First-principles data

We ran LDA on orthorhombic intermetallic ZrCuGaAl (#47) and found that its volume per atom is 15.4 Å³ per atom.
When orthorhombic ordered In<sub>0.75</sub>Al<sub>0.25</sub>P<sub>0.75</sub>Sb<sub>0.25</sub> (#25) (+2% biaxial strain in the (100) plane) is calculated with HSE06, the calculated band gap E<sub>g</sub> is 0.89 eV.
We ran PBEsol on tetragonal intermetallic ScPt<sub>2</sub>Zn (#139) and found that its N(E) within ~0.2 eV of E<sub>F</sub> is 0.286 states/eV per atom, its mean Fermi speed is 7.484 10⁵ m/s, its modulus of rigidity (Hill average) is 70.63 GPa, its aggregate Young's modulus Y (VRH) is 187.2 GPa, its elastic modulus C<sub>11</sub> is 231.9 GPa and its elastic modulus C<sub>12</sub> is 153.8 GPa.
When hexagonal YVB<sub>4</sub> (yttrium vanadium boride) (#191) is calculated with PET-OMat-S (machine-learned potential), the lowest optical phonon frequency at Γ (imaginary shown as negative) is 212.8 1/cm.
When trigonal Na<sub>2</sub>ThP<sub>2</sub> (sodium thorium phosphide) (#164) (+1.5% uniaxial strain along [0001]) is calculated with RS-DDH, the calculated band gap E<sub>g</sub> is 2.05 eV.
When hexagonal ordered TiCuIn<sub>0.5</sub>Ga<sub>0.5</sub> (#187) is calculated with PBEsol, the N(E) within ~0.2 eV of E<sub>F</sub> is 0.905 states/eV per atom, the modulus of rigidity (Hill average) is 66.08 GPa, the aggregate Young's modulus Y (VRH) is 169.3 GPa, the elastic modulus C<sub>11</sub> is 238.1 GPa, the elastic modulus C<sub>12</sub> is 103.5 GPa and the elastic modulus C<sub>13</sub> is 77.95 GPa.
We ran r2SCAN on trigonal AlRbAsH (#156) and found that its ΔH<sub>f</sub> is -0.59 eV atom⁻¹.
When hexagonal WTiS<sub>2</sub>Te<sub>2</sub> (#187) (-2% uniaxial strain along [11-20]) is calculated with r2SCAN+rVV10, the lowest optical phonon frequency at Γ (imaginary shown as negative) is 27.67 1/cm.
We ran LDA on cubic intermetallic ScIrCoIn (#216) and found that its volume per atom is 15.1 Å³ per atom.
When tetragonal ordered HgSn<sub>0.5</sub>Si<sub>0.5</sub>As<sub>2</sub> (#121) is calculated with HSE06 (remark: without LO-TO splitting), the top zone-centre optical mode is 389 1/cm.
When rhombohedral MnHfF<sub>6</sub> (manganese hafnium fluoride) (#148) is calculated with r2SCAN (remark: doubtful), the hole conductivity effective mass (directional harmonic mean) is 1.910 m₀.
When orthorhombic SnCu<sub>6</sub>TeSe<sub>4</sub>S<sub>4</sub> (#44) is calculated with r2SCAN, the N(E) within ~0.4 eV of E<sub>F</sub> is 0.293 states/eV per atom.
We ran r2SCAN on monoclinic Rb<sub>5</sub>CsOTe<sub>2</sub> (#8) (remark: doubtful) and found that its hole conductivity effective mass (directional harmonic mean) is 5.574 m₀.
When Pt2Cu3 (R-3m) is calculated with r2SCAN, the lattice constant a is 2.692 Å, the c lattice constant is 31.68 Å, the crystal density is 14.55 g/cm3, the avg. NN distance r<sub>NN</sub> is 2.586 Å, the shortest Pt–neighbor distance in the first coordination shell is 2.651 Å and the d<sub>max</sub> from Pt to its first coordination shell is 2.692 Å.
When CaMgSe2 (R-3m) is calculated with AM05, the modulus of rigidity (Hill average) is 37.14 GPa, the aggregate Young's modulus Y (VRH) is 91.46 GPa, the elastic modulus C<sub>11</sub> is 104.3 GPa, the elastic modulus C<sub>12</sub> is 31.88 GPa and the elastic modulus C<sub>13</sub> is 34.69 GPa.
When AlB2-type scandium diboride (+3% uniaxial strain along [0001], other dimensions held) is calculated with HSE06, the N(E) within ~0.2 eV of E<sub>F</sub> is 0.236 states/eV per atom, the mean Fermi speed is 7.237 10⁵ m/s, the energy relative to the unstrained structure is 11.08 meV atom⁻¹ and the applied uniaxial stress (σ > 0 for tension) is 11.59 GPa.